formula  space group  system  functional  remark  surface energy [J/m^2]
GeSn2N4  P21/m  (010) surface, 6.6 Å film  RPBE  doubtful: it includes the strain energy of another functional's geometry  1.3
N3Ta2W(10-10)  No. 189  4.5 Å thin film  PET-MAD-S 1.6 (machine-learned potential)  -  3.1